At the r2SCAN+rVV10 level, the polar orthorhombic Pca21 phase of ZrO<sub>2</sub> in which strontium replaces 6.25% of the cations, filling consecutive cation planes normal to c one at a time, and 3.12% of the oxygen atoms are removed for charge balance (Zr<sub>30</sub>Sr<sub>2</sub>O<sub>62</sub> cell at its equilibrium lattice parameters) (remark: not checked against measurements) shows a calculated VBM–CBM gap (counting any defect levels) of 4.04 eV. According to HSE06 on r2SCAN+rVV10 geometries, wurtzite AlN co-doped with Ca (16.7% of cation sites) and Zr (16.7% of cation sites) ((0001) growth plane, 0% biaxial strain, disorder represented by a single quasi-random Al<sub>32</sub>Ca<sub>8</sub>Zr<sub>8</sub>N<sub>48</sub> supercell) (remark: this method missed its lab check) has a calculated VBM–CBM gap (counting any defect levels) of 2.67 eV. At the HSE06 level, tetragonal (P42/nmc) ZrO2 with Si on 12.5% of the cation sites, with the dopants filling adjacent cation planes in turn, normal to the polar phase's c axis (stress-free, Zr28Si4O64 cell) (remark: not checked against measurements; the tetragonal cell is distorted, and is tetragonal only on average) shows a calculated VBM–CBM gap (counting any defect levels) of 5.69 eV. At the PBEsol level, ZB GaN containing 8.33% neodymium (cation basis) (zero external stress, random alloy modelled by one Ga<sub>44</sub>Nd<sub>4</sub>N<sub>48</sub> SQS) (remark: the same calculation in HSE06 missed its lab check; 4f levels left out) shows a calculated VBM–CBM gap (counting any defect levels) of 1.62 eV. At the HSE06 on r2SCAN+rVV10 geometries level, Al<sub>0.67</sub>Sc<sub>0.33</sub>N (wurtzite), Ga content 8.33% of cation sites (ε = -2% (biaxial), (0001) film, Al<sub>28</sub>Sc<sub>16</sub>Ga<sub>4</sub>N<sub>48</sub> SQS supercell, collective wurtzite-to-wurtzite inversion via the layered-hexagonal geometry) shows a calculated VBM–CBM gap (at the transition state) of 2.73 eV. According to r2SCAN+rVV10, anatase TiO2 ((001) film strained 50% of the way to the lattice of SrRuO3, space group I41/amd) (remark: not checked against measurements) has a calculated VBM–CBM gap of 2.37 eV. At the r2SCAN+rVV10 level, rock salt GaN with Hf on 6.25% of the cation sites and compensating vacancies on 2.08% of the cation sites (stress-free, one quasi-random Ga44Hf3N48 cell) (remark: the same calculation in HSE06 missed its lab check) shows a calculated VBM–CBM gap (counting any defect levels) of 1.17 eV. At the r2SCAN level, Gd-substituted AlN in the layered hexagonal phase, kept flat, with Gd at 41.7% cation-site occupancy (zero external stress, random alloy modelled by one Al<sub>28</sub>Gd<sub>20</sub>N<sub>48</sub> SQS) (remark: the same calculation in HSE06 missed its lab check; 4f levels left out) shows a calculated VBM–CBM gap (counting any defect levels) of 1.43 eV. According to HSE06 on r2SCAN+rVV10 geometries, AbA-BcB-AbA-BcB-AbA-BcB-stacked 6-layer MoS<sub>2</sub> (stacking notation starts at the bottom, capitals mark anions) (remark: not checked against measurements) has a calculated VBM–CBM gap of 1.49 eV. According to PBEsol, Al-doped m-ZrO<sub>2</sub> (P21/c), 6.25 cat% Al, with 1.56% compensating O vacancies (polar-phase (111) in-plane lattice, ε<sub>∥</sub> = +2%, this phase in its lowest-energy epitaxial orientation, single quasirandom Zr<sub>30</sub>Al<sub>2</sub>O<sub>63</sub> supercell) (remark: not checked against measurements) has a calculated VBM–CBM gap (counting any defect levels) of 3.71 eV. At the r2SCAN+rVV10 level, Sc-doped m-Hf<sub>0.5</sub>Zr<sub>0.5</sub>O<sub>2</sub> (P21/c), 6.25 cat% Sc, with 1.56% compensating O vacancies (polar-phase (001) in-plane lattice, ε<sub>∥</sub> = +3%, this phase in its lowest-energy epitaxial orientation, single quasirandom Hf<sub>15</sub>Zr<sub>15</sub>Sc<sub>2</sub>O<sub>63</sub> supercell) (remark: not checked against measurements) shows a calculated VBM–CBM gap (counting any defect levels) of 3.93 eV. According to r2SCAN+rVV10, polar orthorhombic (Pca21) HfO<sub>2</sub> with Si on 6.25% of the cation sites (zero external stress, random alloy modelled by one Hf<sub>30</sub>Si<sub>2</sub>O<sub>64</sub> SQS) (remark: not checked against measurements) has a calculated VBM–CBM gap (counting any defect levels) of 4.91 eV. At the HSE06 on r2SCAN+rVV10 geometries level, polar orthorhombic (Pca21) ZrO<sub>2</sub> with Y on 6.25% of the cation sites and Ta on 6.25% of the cation sites ((001) film, +2% biaxial strain, Zr<sub>28</sub>Y<sub>2</sub>Ta<sub>2</sub>O<sub>64</sub> SQS cell, homogeneous polarization switching via the tetragonal phase) (remark: the band's highest image may be no saddle; the tetragonal structure is no minimum here, so the path may pass by others) shows a calculated VBM–CBM gap (at the transition state) of 5.55 eV. According to HSE06 on r2SCAN+rVV10 geometries, polar orthorhombic (Pca21) HfO<sub>2</sub> with Ce on 6.25% of the cation sites ((111) film, biaxial strain ε = -3%, one Hf<sub>30</sub>Ce<sub>2</sub>O<sub>64</sub> quasirandom cell, lowest-lying unconstrained +P to −P path found, 32 f.u.) (remark: the saddle is unconfirmed) has a calculated VBM–CBM gap (at the transition state) of 3.95 eV. At the HSE06 on r2SCAN+rVV10 geometries level, scandium-doped wurtzite AlN (41.7% of cation sites) with dopants filling consecutive basal planes in turn (unstressed, Al<sub>28</sub>Sc<sub>20</sub>N<sub>48</sub> simulation cell, collective (uniform) polarization switching through a layered hexagonal intermediate structure) shows a calculated VBM–CBM gap (at the transition state) of 3.69 eV. According to HSE06 on r2SCAN+rVV10 geometries, co-substituted antipolar Pbca-ZrO<sub>2</sub> with Ta at a cation fraction of 12.5% and N at an anion fraction of 6.25% (zero external stress, random alloy modelled by one Zr<sub>28</sub>Ta<sub>4</sub>O<sub>60</sub>N<sub>4</sub> SQS) (remark: not checked against measurements) has a calculated VBM–CBM gap (counting any defect levels) of 4.15 eV.